When GaAs (F-43m) with 6.25% of the Ga atoms replaced by Zr (1.4×10²¹ cm⁻³) (periodic dopants in the neutral charge state, lattice vectors of the r2SCAN-relaxed undoped host, spin-orbit effects omitted) is calculated with HSE06 on r2SCAN geometries (remark: not checked against measurements), the mean energy of the lowest Zr d resonance in the minority spin channel of the conduction band relative to the VBM is 2.20 eV, the bottom of the lowest minority-spin Zr d level in the conduction band, above the valence band edge is 2.14 eV, the maximum energy of the lowest minority-spin Zr d-like conduction-band resonance above E$_{VBM}$ is 2.25 eV, the fractional occupation of the lowest minority-spin Zr d level in the CB is 0.0 % and the localisation on the Zr atom of the lowest minority-spin Zr d band in the conduction band is 43 %.